Relaxed structures from a DFT study of the ligand transfer F* + In(CH3)3 → CH3* + InF(CH3)2, which hands CH3 to a top Hf atom (originally bonded to 5 F and 3 O) on fluorinated monoclinic HfO2(-111), with 18.3 F per nm²

They can include metastable forms and reference structures, such as a clean host or a free molecule. Learned potentials proposed many of the starting structures, and made any amorphous part.

A slab (C3F48H9Hf36InO48), relaxed in r2SCAN+rVV10 with the first 48 atoms held:
145
Lattice="11.8704 0 0 -4.9449 11.0328 0 0 0 27.5" pbc="T T F"
F 9.338 1.95 6.002
F 3.736 5.632 6
F -1.868 9.308 6
F 6.496 1.331 6.55
F 0.893 5.012 6.549
F 7.156 8.689 6.55
F 2.478 2.904 6.79
F 8.741 6.584 6.793
F 3.136 10.257 6.793
F -0.059 2.375 6.91
F 6.208 6.051 6.912
F 0.603 9.726 6.913
F 7.902 3.656 7.112
F 2.297 7.333 7.113
F -3.308 11.009 7.113
F 10.588 0.273 7.436
F 4.982 3.952 7.436
F -0.624 7.63 7.437
O 4.238 0.622 7.831
Hf 9.644 2.478 7.787
O -1.368 4.301 7.831
Hf 4.039 6.155 7.787
O 4.898 7.978 7.832
Hf -1.566 9.832 7.786
Hf 6.326 0.195 8.047
Hf 0.721 3.875 8.045
Hf 6.986 7.552 8.046
Hf 3.796 2.488 8.232
Hf -1.809 6.166 8.234
Hf 4.457 9.844 8.233
F 8.348 0.873 8.5
F 2.743 4.551 8.499
F -2.862 8.229 8.502
Hf 0.484 0.349 8.714
Hf 6.749 4.027 8.713
Hf 1.143 7.705 8.713
F 1.806 2.053 8.871
O 5.873 2.157 8.941
F 8.072 5.729 8.873
O 0.267 5.835 8.941
F 2.467 9.407 8.875
O 6.533 9.512 8.942
O -0.677 2.062 9.205
O 5.588 5.74 9.205
O -0.017 9.419 9.206
O 8.494 3.226 9.455
O 2.889 6.904 9.455
O -2.716 10.583 9.456
O 3.816 2.902 10.171
O -1.79 6.605 10.165
O 4.47 10.262 10.195
O 6.624 0.202 10.528
O 0.996 3.887 10.478
O 7.26 7.574 10.503
O 0.209 0.255 10.824
O 6.481 3.918 10.817
O 0.875 7.612 10.819
Hf 5.497 1.975 11.114
Hf -0.117 5.657 11.1
Hf 6.154 9.348 11.146
O -1.413 4.099 11.229
O 4.21 0.424 11.271
Hf -0.288 2.324 11.296
Hf 5.975 5.995 11.269
O 4.87 7.774 11.284
Hf 0.386 9.679 11.318
Hf 8.541 3.47 11.487
O 4.017 5.363 11.495
Hf 2.924 7.146 11.491
O -1.56 9.049 11.547
Hf -2.675 10.831 11.513
O 9.633 1.682 11.553
Hf 2.765 3.799 11.708
Hf -2.841 7.49 11.716
Hf 8.394 0.082 11.781
O 1.77 1.858 11.966
O 8.026 5.529 11.956
O 2.435 9.178 12.032
O 1.623 5.576 12.338
O 7.251 1.892 12.386
O -3.944 9.28 12.356
O -1.195 6.493 12.648
O 4.467 2.894 12.654
O 5.087 10.184 12.725
O -0.205 2.713 13.32
O 5.972 6.165 13.323
O 0.456 10.005 13.359
O 2.607 0.079 13.62
O 8.814 3.703 13.597
O 3.253 7.282 13.583
O -3.261 7.288 13.829
O 2.39 3.647 13.851
F 0.141 0.128 13.965
Hf 7.73 5.443 14.035
F 0.729 7.416 13.996
O 3.033 10.932 13.963
Hf 1.469 1.809 14.051
Hf 2.132 9.059 14.125
F 6.413 3.703 14.222
F 6.258 8.528 14.338
F 5.471 1.355 14.426
Hf 7.661 1.918 14.53
F -0.109 5.023 14.49
Hf 1.984 5.655 14.582
Hf -1.258 6.995 14.642
O 9.692 1.545 14.704
Hf 4.383 3.318 14.677
O -1.535 8.918 14.739
Hf -3.609 9.301 14.707
Hf 5.159 10.659 14.799
O 3.993 5.233 14.97
Hf 4.902 7 14.992
Hf -1.409 3.379 15.071
Hf -0.728 10.735 15.052
F 4 8.987 15.21
F 3.165 1.816 15.388
F -2.421 5.421 15.357
F 0.33 2.173 15.68
F 6.664 5.952 15.675
F 1.012 9.584 15.711
F 2.402 7.256 15.795
F 8.367 3.262 15.924
F 6.719 10.109 16.009
F -2.733 10.669 15.972
F 7.112 1.037 16.207
F 1.753 4.652 16.197
F -3.511 8.059 16.184
F -0.3 6.847 16.3
F 5.234 3.142 16.385
F 4.415 10.922 16.67
F 4.569 0.182 16.871
F 4.977 7.353 16.854
C -1.118 3.717 17.217
H -0.143 4.169 17.419
H -1.109 2.731 17.701
H -1.899 4.322 17.68
H 3.041 8.545 17.87
H 1.306 8.888 18.079
In 7.657 0.156 18.211
C 2.308 9.122 18.43
H 7.127 2.735 18.524
H 8.86 2.489 18.818
C 7.863 2.102 19.02
H 2.389 8.873 19.488
H 7.683 2.094 20.093

A slab (C3F48H9Hf36InO48), relaxed in r2SCAN+rVV10 with the first 48 atoms held:
145
Lattice="11.8704 0 0 -4.9449 11.0328 0 0 0 27.5" pbc="T T F"
F 9.338 1.95 6.002
F 3.736 5.632 6
F -1.868 9.308 6
F 6.496 1.331 6.55
F 0.893 5.012 6.549
F 7.156 8.689 6.55
F 2.478 2.904 6.79
F 8.741 6.584 6.793
F 3.136 10.257 6.793
F -0.059 2.375 6.91
F 6.208 6.051 6.912
F 0.603 9.726 6.913
F 7.902 3.656 7.112
F 2.297 7.333 7.113
F -3.308 11.009 7.113
F 10.588 0.273 7.436
F 4.982 3.952 7.436
F -0.624 7.63 7.437
O 4.238 0.622 7.831
Hf 9.644 2.478 7.787
O -1.368 4.301 7.831
Hf 4.039 6.155 7.787
O 4.898 7.978 7.832
Hf -1.566 9.832 7.786
Hf 6.326 0.195 8.047
Hf 0.721 3.875 8.045
Hf 6.986 7.552 8.046
Hf 3.796 2.488 8.232
Hf -1.809 6.166 8.234
Hf 4.457 9.844 8.233
F 8.348 0.873 8.5
F 2.743 4.551 8.499
F -2.862 8.229 8.502
Hf 0.484 0.349 8.714
Hf 6.749 4.027 8.713
Hf 1.143 7.705 8.713
F 1.806 2.053 8.871
O 5.873 2.157 8.941
F 8.072 5.729 8.873
O 0.267 5.835 8.941
F 2.467 9.407 8.875
O 6.533 9.512 8.942
O -0.677 2.062 9.205
O 5.588 5.74 9.205
O -0.017 9.419 9.206
O 8.494 3.226 9.455
O 2.889 6.904 9.455
O -2.716 10.583 9.456
O 3.817 2.907 10.168
O -1.794 6.597 10.172
O 4.474 10.27 10.187
O 6.619 0.202 10.511
O 0.999 3.887 10.48
O 7.262 7.571 10.505
O 0.21 0.253 10.825
O 6.48 3.925 10.817
O 0.874 7.609 10.818
Hf 5.505 1.974 11.108
Hf -0.115 5.656 11.104
Hf 6.153 9.345 11.137
O -1.411 4.103 11.236
O 4.208 0.424 11.265
Hf -0.288 2.327 11.298
Hf 5.975 5.996 11.277
O 4.865 7.773 11.276
Hf 0.376 9.68 11.299
Hf 8.534 3.475 11.503
O 4.018 5.361 11.505
Hf 2.923 7.141 11.488
O -1.568 9.046 11.538
Hf -2.677 10.829 11.514
O 9.638 1.689 11.556
Hf 2.764 3.792 11.704
Hf -2.841 7.483 11.727
Hf 8.387 0.107 11.761
O 1.77 1.855 11.97
O 8.01 5.533 11.982
O 2.432 9.187 12
O 1.625 5.574 12.346
O 7.248 1.897 12.369
O -3.948 9.269 12.36
O 4.459 2.873 12.645
O -1.159 6.522 12.661
O 5.078 10.182 12.703
O -0.208 2.703 13.326
O 5.963 6.205 13.34
O 0.436 9.982 13.344
O 2.601 0.061 13.624
O 8.844 3.736 13.596
O 3.242 7.291 13.585
O -3.252 7.278 13.84
F 0.131 0.131 13.92
O 2.391 3.634 13.851
O 3.038 10.949 13.928
Hf 1.465 1.796 14.057
Hf 7.72 5.441 14.069
F 0.791 7.391 14.119
Hf 2.129 9.107 14.069
F 6.411 3.7 14.161
F 6.232 8.529 14.339
F 5.47 1.322 14.422
F -0.1 5.011 14.503
Hf 7.632 1.91 14.609
Hf 2.009 5.612 14.596
Hf 4.395 3.279 14.657
Hf -1.236 6.981 14.66
Hf -3.608 9.291 14.688
O 9.678 1.543 14.762
O -1.536 8.897 14.767
Hf 5.159 10.664 14.752
O 4.033 5.194 14.927
Hf 4.861 6.998 14.987
Hf -1.418 3.377 15.072
Hf -0.73 10.714 15.079
F 3.971 8.996 15.172
F 3.165 1.803 15.394
F -2.421 5.445 15.382
F 0.328 2.154 15.684
F 6.6 5.939 15.7
F 1.037 9.559 15.696
F 8.332 3.345 15.904
F 2.686 7.07 15.9
F 6.745 10.128 15.964
F -2.743 10.659 15.967
F 7.192 1.033 16.222
F 1.76 4.597 16.201
F -3.566 8.065 16.188
F 5.3 3.125 16.338
F -0.282 6.818 16.326
F 4.509 10.782 16.677
F 4.533 0.138 16.884
F 5.138 7.623 16.858
C -1.17 3.662 17.23
H -0.152 3.945 17.505
H 10.503 2.678 17.68
H -1.878 4.367 17.668
H 2.232 8.175 18.009
H 2.062 9.941 18.15
H 7.264 8.923 18.427
In 4.635 9.319 18.379
C 2.544 9.056 18.565
H 6.931 10.642 18.713
C 6.641 9.626 18.977
H 2.264 8.944 19.611
H 6.762 9.476 20.048
